compound	symmetry	method	remark	bulk modulus [GPa]
YRhBi<sub>2</sub>	C2/m	PET-OMat-S (machine-learned potential)	-	56
Y<sub>5</sub>ScP<sub>2</sub>As<sub>3</sub>Sb	Cm	DFT (r2SCAN)	-	80
SnGe<sub>3</sub>STe<sub>3</sub>	Pm	SG4	-	45
InGa<sub>5</sub>PAs<sub>5</sub>	P1	SevenNet-0 (machine-learned potential)	-	58
Ca<sub>2</sub>Mg<sub>3</sub>Pd	R-3m	WC	-	43
Zr8OsRu	P-1	PET-OMAD-S (machine-learned potential)	-	104
Ti<sub>4</sub>Ir<sub>3</sub>	P6<sub>3</sub>/m	PET-OMAD-S (machine-learned potential)	-	190
Zn<sub>3</sub>Al<sub>5</sub>	R-3m	HISS	-	85
Sc<sub>6</sub>Al<sub>2</sub>N	Fm-3m	DFT (r2SCAN)	-	83
Ga<sub>2</sub>Ge<sub>2</sub>O<sub>7</sub>	P2<sub>1</sub>/c	MACE-MPA-0 (machine-learned potential)	-	97
TiRhGe	P6<sub>3</sub>/mmc	DFT (PBEsol)	-	192
SrCa<sub>5</sub>Ir<sub>2</sub>O<sub>12</sub>	P1	MACE-MPA-0 (machine-learned potential)	-	93
orthorhombic InS	Pnnm	DFT (PBEsol)	-	33
Sc<sub>4</sub>PS<sub>4</sub>	I4/m	MACE-MPA-0 (machine-learned potential)	-	67
SrPdIn<sub>4</sub>	Cmcm	DFT (PBEsol)	-	58
Ti<sub>4</sub>AgZn	P4/mmm	DFT (PBEsol)	-	124
FeCoNi<sub>4</sub>	Pmm2	MEAM (force field)	-	191
ScTa<sub>2</sub>Ru	Immm	PET-OMat-S (machine-learned potential)	-	162
TiFeH	Pmma	DFT (r2SCAN)	doubtful: the cells may be in different spin or electronic states, so their differences needn't come from the stated change	198
Ge8S3SeTe4	Cm	PET-OMat-S (machine-learned potential)	-	28
NbV5Ni2	P-4m2	DFT (r2SCAN)	-	208
Rh<sub>2</sub>PdZn<sub>3</sub>	P4/mmm	PET-MAD-S 1.6 (machine-learned potential)	-	157
Mg<sub>2</sub>TiCuZn<sub>2</sub>CdSi<sub>2</sub>	Amm2	PET-MAD-S 1.6 (machine-learned potential)	-	88
Zr2TaC2N	P3m1	DFT (PBEsol)	-	273
Ti<sub>5</sub>NbAl<sub>2</sub>C<sub>4</sub>	P-3m1	DFT (PBEsol)	-	171
Mg<sub>2</sub>ZrAgAuGa<sub>2</sub>	P2/m	PET-MAD-S 1.6 (machine-learned potential)	-	86
Ba<sub>9</sub>Bi<sub>2</sub>AsO<sub>3</sub>	P-3m1	MACE-MPA-0 (machine-learned potential)	-	29
InGaNAs	R3m	PET-OMat-S (machine-learned potential)	-	72
BeZn<sub>3</sub>SeTe<sub>3</sub>	Cm	hybrid DFT (HSE06)	-	53
Fe<sub>4</sub>CoGa<sub>2</sub>	R-3m	PET-OMat-S (machine-learned potential)	-	144
Ti<sub>2</sub>Rh<sub>2</sub>AsP	P-4m2	DFT (LDA)	-	191
YMnNiGe<sub>2</sub>	I-4m2	SevenNet-0 (machine-learned potential)	-	110